We ran rev-vdW-DF2 on SiIN(C(CH$_3$)(NCH(CH$_3$)$_2$))(CH(CH$_3$)$_2$)* dissociation on Si-terminated NiSi$_2$(111) (forming SiN(C(CH$_3$)(NCH(CH$_3$)$_2$))(CH(CH$_3$)$_2$)* + I*) (remark: not checked against measurements) and found that its ΔE$_{rxn}$ (species adsorbed separately) is -0.22 eV.

When the gas-phase reaction MgCp(OH) → MgCp + OH is calculated with a collision-limit estimate on ωB97M(2)//PBE0-D3(BJ) (remark: not checked against measurements), the common logarithm of an upper bound on the high-pressure-limit rate constant in s⁻¹ at 200 °C is -32.5, the common logarithm of an upper bound on the high-pressure-limit rate constant in s⁻¹ at 300 °C is -24.0 and the common logarithm of an upper bound on the high-pressure-limit rate constant in s⁻¹ at 400 °C is -18.0.

When interstitial Cl in MgAl2O4 spinel (Fd-3m) is calculated with r2SCAN with HSE06 band edges (remark: a lower state may be missing; not converged with the cell's size; the guest may have taken a host atom's site), the ZPL position for hole capture by a center of charge -1 is 3.80 eV, the Franck-Condon shift d$_{FC}$ for capture of a hole by a center of charge -1 is 1.52 eV, the avg. phonon energy (h⁺ capture at q = -1) is 61 meV, the lower-bound Huang-Rhys factor for capture of a hole by the defect with charge -1 is 24.9, the crossing-point barrier for nonradiative multiphonon hole capture by the center in charge state -1 is 0.85 eV and the spectral width of the emission at T = 300 K (h⁺ capture, initial q = -1) is 0.79 eV.

We ran r2SCAN+rVV10 on tetrakis(dimethylamido)hafnium adsorbed on a full inhibitor layer of butanethiol (bound by BuSH → C4H9S* + ½ H2; 5.9 per nm²) on bare Mo(110) surface (in-plane cell area 1.54 nm²) (remark: not checked against measurements) and found that its E$_{ads}$ of the molecule (negative = bound) is -0.62 eV.